Ni3Cu2Al5 [P4/mmm], (110) slab, 6.2 Å thin film by PBE → surface energy 1.35 J/m²
FeNiSi2 [P21], (100) surface, 4.5 Å film by PBE (remark: doubtful) → surface energy 1.56 J/m²
FeMoGe2 [P2_1], (001) slab, 9.8 Å thin film by PET-OMat-S (machine-learned potential) → surface energy 1.81 J/m²
hcp Al [P63/mmc], (0001) surface, 7.0 Å film by WC → surface energy 0.83 J/m² [experimental value: Al (Fm-3m): mean surface energy 0.98 J/m² (crystal-vapor)]
θ-Al2O3 [C2/m], (100) surface, 17.2 Å film by PBE+D3(BJ) (remark: doubtful: it includes the strain energy of another functional's geometry) → surface energy 1.02 J/m² [experimental value: Al2O3 (phase not stated): mean surface energy 0.905 J/m² (face)]
GeSi3C3Sn [P3m1], (11-20) surface, 8.3 Å film by revPBE (remark: doubtful: it includes the strain energy of another functional's geometry) → surface energy 0.60 J/m²
ScGaAl2P4 [P4/mmm], (110) surface, 7.7 Å film by r²SCAN+rVV10 → surface energy 0.78 J/m²
monoclinic Nb6C5 [C2/m], (110) slab, 13.5 Å thin film by BLYP (remark: doubtful: it includes the strain energy of another functional's geometry) → surface energy 2.23 J/m²
Ag, (111) slab, 7.2 Å thin film by SCC-DFTB (tight binding) → surface energy 1.12 J/m² [experimental value: Ag (Fm-3m): mean surface energy 1.13 J/m² (solid-vapor)]
ordered Ga0.2Al0.8P [R3m], (11-20) slab, 7.8 Å thin film by PBE+D3(BJ) (remark: doubtful: it includes the strain energy of another functional's geometry) → surface energy 1.11 J/m²
NiAs-type VP, (10-10) slab, 13.4 Å thin film by PBEsol → surface energy 1.93 J/m²
Ti2PtZn [P4mm], (110) surface, 6.8 Å film by PBE → surface energy 1.58 J/m²
orthorhombic NiGe [Pnma], (100) slab, 5.4 Å thin film by PBE → surface energy 1.54 J/m²
InGa2P2As [Imm2], (010) surface, 6.0 Å film by PW91 → surface energy 0.68 J/m²
Ru3Ga [I4/mmm], (100) slab, 5.6 Å thin film by r2SCAN → surface energy 2.61 J/m²
ordered Sn0.5Si0.5O2 [Pmn2_1], (100) slab, 6.0 Å thin film by PBE+D3(BJ) (remark: doubtful: it includes the strain energy of another functional's geometry) → surface energy 1.03 J/m²
NbWSi4 [P2_1/m], (010) slab, 4.6 Å thin film by PET-MAD-S 1.6 (machine-learned potential) → surface energy 2.17 J/m²
GeSiO4 [Cmmm], (100) surface, 12.1 Å film by PBE (remark: doubtful: it includes the strain energy of another functional's geometry) → surface energy 0.98 J/m²
RuNiSi2 [P2_1], (100) slab, 4.6 Å thin film by PET-OMat-S (machine-learned potential) → surface energy 2.30 J/m²
HgS [P63mc], (10-10) surface, 7.4 Å film by PBE → surface energy 0.17 J/m²
Ag2PdO2 [Immm], (010) slab, 4.6 Å thin film by PBEsol (remark: doubtful: it includes the strain energy of another functional's geometry) → surface energy 1.03 J/m²
ScInAlN3 [Imm2], (010) slab, 6.7 Å thin film by PBEsol → surface energy 1.03 J/m²
cubic Mg2Sn, (111) slab, 3.9 Å thin film by PBE+D3(BJ) → surface energy 0.70 J/m²
Cd2PI [P3m1], (11-20) slab, 10.9 Å thin film by PET-MAD-S 1.6 (machine-learned potential) → surface energy 0.28 J/m²